Computed values

* CaCu5-type Co5Y: r2SCAN equilibrium crystal shape (ECS) elongation 1.183, flatness of the equilibrium crystal shape 1, fraction of the Wulff shape covered by the predominant {hkl} family 21 %, weighted surface energy γ̄ (Wulff shape) 2.03 J/m², ΔEf (5 nm particle) 0.143 eV per atom, equilibrium morphology sphericity 0.98
* ordered In0.75Ga0.25P in P-43m: r2SCAN+rVV10 equilibrium crystal shape (ECS) elongation 1, flatness of the equilibrium crystal shape 1, weighted surface energy γ̄ (Wulff shape) 0.87 J/m², ΔEf (5 nm particle) -0.198 eV per atom, equilibrium morphology sphericity 0.911
* Li2HgSnSe4 in I-42m: r2SCAN+rVV10 (remark: with most of the surface rearranged) equilibrium crystal shape (ECS) elongation 1, flatness of the equilibrium crystal shape 1.032, fraction of the Wulff shape covered by the predominant {hkl} family 65 %, weighted surface energy γ̄ (Wulff shape) 0.48 J/m², ΔEf (5 nm particle) -0.686 eV per atom, equilibrium morphology sphericity 0.93
* O3-type CrNaS2 in R-3m: r2SCAN+rVV10 equilibrium crystal shape (ECS) elongation 1, flatness of the equilibrium crystal shape 1.017, fraction of the Wulff shape covered by the predominant {hkl} family 84 %, weighted surface energy γ̄ (Wulff shape) 0.70 J/m², ΔEf (5 nm particle) -1.168 eV per atom, equilibrium morphology sphericity 0.84
* Bi2Mg in C2/m: r2SCAN+rVV10 (remark: with most of the surface rearranged) equilibrium crystal shape (ECS) elongation 1.06, flatness of the equilibrium crystal shape 1.206, fraction of the Wulff shape covered by the predominant {hkl} family 28 %, weighted surface energy γ̄ (Wulff shape) 0.43 J/m², ΔEf (5 nm particle) 0.054 eV per atom, equilibrium morphology sphericity 0.92
* ordered W0.875Mo0.125 in R-3m: r2SCAN equilibrium crystal shape (ECS) elongation 1, flatness of the equilibrium crystal shape 1, fraction of the Wulff shape covered by the predominant {hkl} family 23.8 %, weighted surface energy γ̄ (Wulff shape) 3.59 J/m², ΔEf (5 nm particle) 0.440 eV per atom, equilibrium morphology sphericity 0.96
* Sn5Au3Sr2 in Cmc21: r2SCAN+rVV10 equilibrium crystal shape (ECS) elongation 1.19, flatness of the equilibrium crystal shape 1.082, fraction of the Wulff shape covered by the predominant {hkl} family 26 %, weighted surface energy γ̄ (Wulff shape) 0.65 J/m², ΔEf (5 nm particle) -0.360 eV per atom
* RbSc3Se4 in P63/mmc: r2SCAN+rVV10 equilibrium crystal shape (ECS) elongation 1, flatness of the equilibrium crystal shape 1.27, fraction of the Wulff shape covered by the predominant {hkl} family 32 %, weighted surface energy γ̄ (Wulff shape) 0.72 J/m², ΔEf (5 nm particle) -1.712 eV per atom, equilibrium morphology sphericity 0.92